Compound, Space group, System, Theory, Remark, ³⁵Cl HFC tensor principal component (smallest in magnitude) [MHz], ³⁵Cl A-tensor eigenvalue with the middle absolute value [MHz], ³⁵Cl HFC tensor principal component (largest in magnitude) [MHz]
wurtzite AlN, P63mc, "Cl on N's site, charge +1, spin 1/2, about Cs symmetry, nucleus: Cl with 4 Al at 2.28 to 2.46 Å, part of the defect, 2.46 Å from the atom with the most spin", HSE06, the isotropic part lacks core polarization; in a test radical the isotropic part was over 25% off the all-electron value, -0.13, -0.60, -0.62